Simulation summary

## bixbyite In2O3, indium-site zinc next to a fluorine interstitial, charge -1, spin 1/2, on the In site with 6 O at a mean 2.18 Å, about C1 symmetry, nucleus: In with 6 O at 2.13 to 2.27 Å, 2.27 Å from the atom with the most spin
PBEsol on HSE06 geometries results
quadrupole coupling eQVzz/h of ¹¹⁵In: 90.5 MHz
net spin on the atom (in its Voronoi cell): -0.004 electrons

## monoclinic InGaZnO4 in P2/m, vacancy on the oxygen sublattice, Ga and Zn ordered in rows, charge +1, spin 1/2, on the O site with 3 In and 1 Zn at a mean 2.12 Å, about Cs symmetry, nucleus: In with 5 O at 2.12 to 2.20 Å, with the most spin
PBEsol on HSE06 geometries results
remark: this charge is never the stable one
quadrupole coupling eQVzz/h of ¹¹⁵In: 175 MHz
net spin on the atom (in its Voronoi cell): 0.115 electrons

## baddeleyite-type HfO2, hafnium-site aluminum next to hafnium-site indium, charge -1, spin 1/2, about C1 symmetry, nucleus: In with 6 O at 2.09 to 2.37 Å, part of the defect, 2.66 Å from the atom with the most spin
r2SCAN on HSE06 geometries results
remark: this charge is never the stable one
quadrupole coupling eQVzz/h of ¹¹⁵In: 274 MHz
net spin on the atom (in its Voronoi cell): 0.005 electrons